Calculated properties

We ran r²SCAN on TiMoBe₄ (P6₃/mmc) and found that its mean atomic volume is 10.6 Å^3/atom.
We ran r²SCAN on TiIrO₄ (Pc) and found that its theoretical density is 7.93 g cm⁻³, its formation energy with respect to competing phases is 67 meV per atom and its atomization energy per atom is 5.93 eV atom⁻¹.
When Ca₂Pd₂O₅ (Pbam) is calculated with r²SCAN, the mean atomic volume is 12.8 Å^3/atom.
When Cs2ZnSn (I41/amd) is calculated with r²SCAN, the mean atomic volume is 44.6 Å^3/atom.